With r2SCAN+rVV10, we obtain for K2VSbSeS4 (space group Pnma) an E_f of -1.0 eV atom⁻¹. Calculations on Cu3AlSiSe5 (space group Cc) with HSE06 yield an E_f of -0.5 eV atom⁻¹. Calculations on Sc3O (space group P-3m1) with r2SCAN yield an E_f of -1.5 eV atom⁻¹. Calculations on Sc3HfN4 (space group Cmmm) with r2SCAN yield an E_f of -2.2 eV atom⁻¹. Calculations on Mg9V2O12 (space group C2/m) with r2SCAN yield an E_f of -2.9 eV atom⁻¹. With HSE06, we obtain for ordered In0.5Ga0.5Te (space group P6_3mc) an E_f of -0.4 eV atom⁻¹. With r2SCAN, we obtain for half-Heusler HfCoSb (space group F-43m) an E_f of -0.7 eV atom⁻¹. With r2SCAN, we obtain for CdZnSeS (space group Pca21) an E_f of -0.8 eV atom⁻¹.